crystal; method; remark; result
amorphous Ge15Se50Te35; r2SCAN+rVV10; "a learned potential made the glass; this method failed its lab check; its conductivities tend to be low"; Allen–Feldman thermal conductivity κAF at T = 600 K 0.126 W/m·K
amorphous Ge26Te40Se34; r2SCAN+rVV10; "a learned potential made the glass; this method failed its lab check; its conductivities tend to be low"; "Allen–Feldman thermal conductivity κAF at T = 100 K 0.115 W/m·K; Allen–Feldman thermal conductivity κAF at T = 150 K 0.120 W/m·K; Allen–Feldman thermal conductivity κAF at T = 200 K 0.122 W/m·K; Allen–Feldman thermal conductivity κAF at T = 250 K 0.124 W/m·K; Allen–Feldman thermal conductivity κAF at T = 400 K 0.125 W/m·K; Allen–Feldman thermal conductivity κAF at T = 500 K 0.125 W/m·K"
non-crystalline Si₁₃In₁₀As₆S₇₁; r2SCAN+rVV10; "a learned potential made the glass; this method failed its lab check; its conductivities tend to be low"; Allen–Feldman thermal conductivity κAF at T = 600 K 0.182 W/m·K
non-crystalline Ge₂₀Se₇₁S₉; r2SCAN+rVV10; "a learned potential made the glass; this method failed its lab check; its conductivities tend to be low"; "Allen–Feldman thermal conductivity κAF at T = 100 K 0.121 W/m·K; Allen–Feldman thermal conductivity κAF at T = 150 K 0.127 W/m·K; Allen–Feldman thermal conductivity κAF at T = 200 K 0.130 W/m·K; Allen–Feldman thermal conductivity κAF at T = 250 K 0.131 W/m·K; Allen–Feldman thermal conductivity κAF at T = 400 K 0.133 W/m·K; Allen–Feldman thermal conductivity κAF at T = 500 K 0.134 W/m·K"
amorphous Si22Sb12Se39Te27; r2SCAN+rVV10; "a learned potential made the glass; this method failed its lab check; its conductivities tend to be low"; "Allen–Feldman thermal conductivity κAF at T = 100 K 0.111 W/m·K; Allen–Feldman thermal conductivity κAF at T = 150 K 0.117 W/m·K; Allen–Feldman thermal conductivity κAF at T = 200 K 0.120 W/m·K; Allen–Feldman thermal conductivity κAF at T = 250 K 0.122 W/m·K; Allen–Feldman thermal conductivity κAF at T = 400 K 0.125 W/m·K; Allen–Feldman thermal conductivity κAF at T = 500 K 0.126 W/m·K"
non-crystalline SiO₁.₂₁₇N₀.₅₂₂; r2SCAN+rVV10; "a learned potential made the glass; the cells have voids; this method failed its lab check; its conductivities tend to be low"; "Allen–Feldman thermal conductivity κAF at T = 100 K 0.427 W/m·K; Allen–Feldman thermal conductivity κAF at T = 150 K 0.634 W/m·K; Allen–Feldman thermal conductivity κAF at T = 200 K 0.784 W/m·K; Allen–Feldman thermal conductivity κAF at T = 250 K 0.896 W/m·K; Allen–Feldman thermal conductivity κAF at T = 400 K 1.10 W/m·K; Allen–Feldman thermal conductivity κAF at T = 500 K 1.17 W/m·K"
non-crystalline 66SnO₂-20SiO₂-14MgO (mol%); r2SCAN+rVV10; "a learned potential made the glass; this method failed its lab check; its conductivities tend to be low"; Allen–Feldman thermal conductivity κAF at T = 600 K 0.826 W/m·K
amorphous Sn44In21Ga18Al17 oxide; r2SCAN+rVV10; "a learned potential made the glass; this method failed its lab check; its conductivities tend to be low"; "Allen–Feldman thermal conductivity κAF at T = 100 K 0.418 W/m·K; Allen–Feldman thermal conductivity κAF at T = 150 K 0.564 W/m·K; Allen–Feldman thermal conductivity κAF at T = 200 K 0.666 W/m·K; Allen–Feldman thermal conductivity κAF at T = 250 K 0.739 W/m·K; Allen–Feldman thermal conductivity κAF at T = 400 K 0.855 W/m·K; Allen–Feldman thermal conductivity κAF at T = 500 K 0.891 W/m·K"
non-crystalline 42.9Ta₂O₅-45.7ZrO₂-11.4BaO (mol%); r2SCAN+rVV10; "a learned potential made the glass; this method failed its lab check; its conductivities tend to be low"; Allen–Feldman thermal conductivity κAF at T = 600 K 0.907 W/m·K
non-crystalline Si₆₄C₁₇N₁₁O₈ (mass density 2.235 g cm⁻³); r2SCAN+rVV10; "a learned potential made the glass; this method failed its lab check; its conductivities tend to be low"; "Allen–Feldman thermal conductivity κAF at T = 100 K 0.355 W/m·K; Allen–Feldman thermal conductivity κAF at T = 150 K 0.505 W/m·K; Allen–Feldman thermal conductivity κAF at T = 200 K 0.599 W/m·K; Allen–Feldman thermal conductivity κAF at T = 250 K 0.658 W/m·K; Allen–Feldman thermal conductivity κAF at T = 400 K 0.744 W/m·K; Allen–Feldman thermal conductivity κAF at T = 500 K 0.769 W/m·K"
non-crystalline Si₅₉C₄₁ (mass density 2.348 g cm⁻³); r2SCAN+rVV10; "a learned potential made the glass; this method failed its lab check; its conductivities tend to be low"; Allen–Feldman thermal conductivity κAF at T = 600 K 0.980 W/m·K
non-crystalline 44.4La₂O₃-37TiO₂-14.8ZrO₂-3.7Ta₂O₅ (mol%); r2SCAN+rVV10; "a learned potential made the glass; this method failed its lab check; its conductivities tend to be low"; Allen–Feldman thermal conductivity κAF at T = 600 K 0.860 W/m·K
non-crystalline Si₀.₈₁Zr₀.₁₉O₀.₅₂₈N₀.₉₈₁; r2SCAN+rVV10; "a learned potential made the glass; this method failed its lab check; its conductivities tend to be low"; "Allen–Feldman thermal conductivity κAF at T = 100 K 0.411 W/m·K; Allen–Feldman thermal conductivity κAF at T = 150 K 0.627 W/m·K; Allen–Feldman thermal conductivity κAF at T = 200 K 0.791 W/m·K; Allen–Feldman thermal conductivity κAF at T = 250 K 0.915 W/m·K; Allen–Feldman thermal conductivity κAF at T = 400 K 1.14 W/m·K; Allen–Feldman thermal conductivity κAF at T = 500 K 1.22 W/m·K"
non-crystalline 40SiO₂-28GeO₂-24WO₃-8TiO₂ (mol%); r2SCAN+rVV10; "a learned potential made the glass; this method failed its lab check; its conductivities tend to be low"; Allen–Feldman thermal conductivity κAF at T = 600 K 0.615 W/m·K
non-crystalline Si₀.₆₉Mg₀.₃₁O₁.₁₂₇N₀.₃₇₆; r2SCAN+rVV10; "a learned potential made the glass; this method failed its lab check; its conductivities tend to be low"; Allen–Feldman thermal conductivity κAF at T = 600 K 1.36 W/m·K
non-crystalline 33.3Ta₂O₅-46.7TiO₂-20PbO (mol%); r2SCAN+rVV10; "a learned potential made the glass; this method failed its lab check; its conductivities tend to be low"; "Allen–Feldman thermal conductivity κAF at T = 100 K 0.334 W/m·K; Allen–Feldman thermal conductivity κAF at T = 150 K 0.465 W/m·K; Allen–Feldman thermal conductivity κAF at T = 200 K 0.561 W/m·K; Allen–Feldman thermal conductivity κAF at T = 250 K 0.632 W/m·K; Allen–Feldman thermal conductivity κAF at T = 400 K 0.751 W/m·K; Allen–Feldman thermal conductivity κAF at T = 500 K 0.790 W/m·K"
non-crystalline 31Ga₂O₃-24In₂O₃-45HfO₂ (mol%); r2SCAN+rVV10; "a learned potential made the glass; this method failed its lab check; its conductivities tend to be low"; "Allen–Feldman thermal conductivity κAF at T = 100 K 0.425 W/m·K; Allen–Feldman thermal conductivity κAF at T = 150 K 0.565 W/m·K; Allen–Feldman thermal conductivity κAF at T = 200 K 0.665 W/m·K; Allen–Feldman thermal conductivity κAF at T = 250 K 0.736 W/m·K; Allen–Feldman thermal conductivity κAF at T = 400 K 0.849 W/m·K; Allen–Feldman thermal conductivity κAF at T = 500 K 0.884 W/m·K"
non-crystalline Sb₄₂Se₃₅Te₂₃; r2SCAN+rVV10; "a learned potential made the glass; this method failed its lab check; its conductivities tend to be low"; Allen–Feldman thermal conductivity κAF at T = 600 K 0.173 W/m·K
non-crystalline 81.9SiO₂-6.4B₂O₃-11.7ZrO₂ (mol%); r2SCAN+rVV10; "a learned potential made the glass; this method failed its lab check; its conductivities tend to be low"; "Allen–Feldman thermal conductivity κAF at T = 100 K 0.437 W/m·K; Allen–Feldman thermal conductivity κAF at T = 150 K 0.586 W/m·K; Allen–Feldman thermal conductivity κAF at T = 200 K 0.689 W/m·K; Allen–Feldman thermal conductivity κAF at T = 250 K 0.763 W/m·K; Allen–Feldman thermal conductivity κAF at T = 400 K 0.897 W/m·K; Allen–Feldman thermal conductivity κAF at T = 500 K 0.948 W/m·K"
non-crystalline 80TiO₂-20ZrO₂ (mol%); r2SCAN+rVV10; "a learned potential made the glass; this method failed its lab check; its conductivities tend to be low"; Allen–Feldman thermal conductivity κAF at T = 600 K 1.38 W/m·K
non-crystalline Hf₀.₉₁Sc₀.₀₉O₁.₇₅₇N₀.₁₃₂; r2SCAN+rVV10; "a learned potential made the glass; this method failed its lab check; its conductivities tend to be low"; Allen–Feldman thermal conductivity κAF at T = 600 K 0.983 W/m·K
non-crystalline 73.9SnO₂-8.7In₂O₃-17.4ZnO (mol%); r2SCAN+rVV10; "a learned potential made the glass; this method failed its lab check; its conductivities tend to be low"; "Allen–Feldman thermal conductivity κAF at T = 100 K 0.437 W/m·K; Allen–Feldman thermal conductivity κAF at T = 150 K 0.584 W/m·K; Allen–Feldman thermal conductivity κAF at T = 200 K 0.686 W/m·K; Allen–Feldman thermal conductivity κAF at T = 250 K 0.758 W/m·K; Allen–Feldman thermal conductivity κAF at T = 400 K 0.871 W/m·K; Allen–Feldman thermal conductivity κAF at T = 500 K 0.905 W/m·K"
non-crystalline Si₀.₆₆Ca₀.₃₄O₀.₅₂₆N₀.₇₅₆; r2SCAN+rVV10; "a learned potential made the glass; this method failed its lab check; its conductivities tend to be low"; "Allen–Feldman thermal conductivity κAF at T = 100 K 0.446 W/m·K; Allen–Feldman thermal conductivity κAF at T = 150 K 0.645 W/m·K; Allen–Feldman thermal conductivity κAF at T = 200 K 0.786 W/m·K; Allen–Feldman thermal conductivity κAF at T = 250 K 0.886 W/m·K; Allen–Feldman thermal conductivity κAF at T = 400 K 1.06 W/m·K; Allen–Feldman thermal conductivity κAF at T = 500 K 1.12 W/m·K"
non-crystalline Al₀.₅₅Hf₀.₄₅O₀.₈₂₇N₀.₅₉₉; r2SCAN+rVV10; "a learned potential made the glass; this method failed its lab check; its conductivities tend to be low"; Allen–Feldman thermal conductivity κAF at T = 600 K 1.03 W/m·K
non-crystalline As₂₁Ge₅Te₇₄; r2SCAN+rVV10; "a learned potential made the glass; this method failed its lab check; its conductivities tend to be low"; Allen–Feldman thermal conductivity κAF at T = 600 K 0.129 W/m·K
non-crystalline 51.3ZnO-28.7GeO₂-17.4WO₃-2.6Al₂O₃ (mol%); r2SCAN+rVV10; "a learned potential made the glass; this method failed its lab check; its conductivities tend to be low"; "Allen–Feldman thermal conductivity κAF at T = 100 K 0.379 W/m·K; Allen–Feldman thermal conductivity κAF at T = 150 K 0.481 W/m·K; Allen–Feldman thermal conductivity κAF at T = 200 K 0.544 W/m·K; Allen–Feldman thermal conductivity κAF at T = 250 K 0.588 W/m·K; Allen–Feldman thermal conductivity κAF at T = 400 K 0.660 W/m·K; Allen–Feldman thermal conductivity κAF at T = 500 K 0.684 W/m·K"
non-crystalline Ge₂₅Sb₂₅Te₅₀; r2SCAN+rVV10; "a learned potential made the glass; this method failed its lab check; its conductivities tend to be low"; Allen–Feldman thermal conductivity κAF at T = 600 K 0.162 W/m·K
amorphous Sb27Ge19Se54; r2SCAN+rVV10; "a learned potential made the glass; this method failed its lab check; its conductivities tend to be low"; Allen–Feldman thermal conductivity κAF at T = 600 K 0.164 W/m·K
non-crystalline 68SnO₂-32ZnO (mol%); r2SCAN+rVV10; "a learned potential made the glass; this method failed its lab check; its conductivities tend to be low"; Allen–Feldman thermal conductivity κAF at T = 600 K 0.901 W/m·K
non-crystalline 78.4SnO₂-18.6MgO-3.1Ga₂O₃ (mol%); r2SCAN+rVV10; "a learned potential made the glass; this method failed its lab check; its conductivities tend to be low"; Allen–Feldman thermal conductivity κAF at T = 600 K 0.959 W/m·K
non-crystalline Ge₃₀Te₅₇Se₁₃; r2SCAN+rVV10; "a learned potential made the glass; this method failed its lab check; its conductivities tend to be low"; Allen–Feldman thermal conductivity κAF at T = 600 K 0.134 W/m·K
non-crystalline 49.3Bi₂O₃-50.7PbO (mol%); r2SCAN+rVV10; "a learned potential made the glass; the cells have voids; this method failed its lab check; its conductivities tend to be low"; Allen–Feldman thermal conductivity κAF at T = 600 K 0.416 W/m·K